Calculated properties

Li2ZrSnS4 (P2/c) was studied in r²SCAN+D3, where its volume equals 19.6 Å³ per atom. Within r²SCAN+rVV10, RbTl$_{3}$Cl$_{2}$F$_{2}$ (R$\bar{3}$m, rhombohedral) is found to have a magnetic moment of 0.00 μB per atom. Within HSE, rubidium tin oxide (Rb$_{2}$Sn$_{2}$O$_{3}$) (R$\bar{3}$m, rhombohedral) is found to have a magnetic moment of 0.00 μB per atom. Within HSE06 with spin-orbit coupling where it matters, averaged at 300 K, chalcopyrite ZnSiP2 (I-42d) is found to have a mean hole mass in HSE06 of 0.48 mₑ. When ZnSiP2 (I-42d) is measured, the hole mass is 0.4 m_e (300 K, Hall effect). Hg2Zn5Al2Se6S4 (P-4m2) was studied in r²SCAN+rVV10, where its shear modulus equals 21 GPa and its Young's modulus equals 55 GPa. calcium niobium sulfide (Ca$_{3}$Nb$_{2}$S$_{7}$) (Cmc2$_{1}$, orthorhombic) was studied in r²SCAN+rVV10, where its density equals 3.37 g/cm³, its energy above competing phases equals 154 meV/atom and its cohesive energy equals 5.18 eV/atom. Within r²SCAN, the point defect H$_\text{i}$ in CsCl-type IrAl is found to have a binding energy of one added H atom of -1.67 eV, a volume that one added H atom takes up of 4.9 Å³ and a change of the cell's net moment with one H atom added of 0.00 μB. Within r²SCAN+U, La2Cu2O5 (Pm) is found to have a shear modulus of 37 GPa and a Young's modulus of 99 GPa.